DFT results

formula; case; theory; remark; EB(In 3d) − ⟨EB(In 3d, defect-free film)⟩ [eV]
melt-quenched amorphous InGaZnO4 (quench rate 3 K/ps); "In atom (with a share of the trapped electrons; neighbours O at 2.07, 2.14, 2.20, 2.28 and 2.43 Å; nearest metal In at 2.85 Å; 1.89 Å from the defect) at an O vacancy holding one H (charge -1; as H on metal; the missing O was bonded to 3 In; nearest metals In at 1.9 Å, In at 1.9 Å, In at 2.0 Å, Zn at 2.9 Å and Ga at 3.5 Å)"; LAK ΔSCF on r²SCAN geometries; "not checked against measurements; a learned potential made the glass; metals trap two of the electrons, and in HSE06 such forms are almost never as stable as charge +1; includes a lasting rearrangement of the glass; without the cell's charged background, about 0.2 eV higher per unit of positive charge"; -0.52